* H$_{2}$O$_{2}$ adsorbed on the α-cristobalite SiO$_{2}$ (101) surface (4.9 single silanols nm⁻²), coverage 0.61 × 10¹⁴ cm⁻², molecular state: RPBE-D3//r²SCAN+rVV10 (remark: the same calculation in r2SCAN+rVV10 missed its lab check) E$_{ad}$ (negative values indicate attraction to the surface) -0.57 eV